DFT results

Sr2Au3Al in Pmm2 by r²SCAN → formation energy -0.73 eV atom⁻¹
Mn$_2$Nb$_2$O$_7$ in C2/m by r2SCAN+U → bulk modulus 104 GPa